{"formula": "BaFeSi4O10", "sg": "P4/ncc", "xc": "r2SCAN0", "single-crystal elastic constant C33 [GPa]": 97.5, "single-crystal elastic constant C44 [GPa]": 19.9, "single-crystal elastic constant C66 [GPa]": 50.3}